Calculated properties

According to r2SCAN+U, ZnMnGeO4 [Pnma, orthorhombic] has a maximum phonon wavenumber of 814 cm⁻¹, a highest long-wavelength LO phonon frequency ωLO of 814 cm⁻¹, an arithmetic mean of the phonon frequencies of 344 cm⁻¹, a Debye temperature from the mean phonon frequency of 659 K, a largest gap in the vibrational density of states (VDOS) of 138 cm⁻¹ and a phonon zero-point energy EZP of 63.9 meV per atom.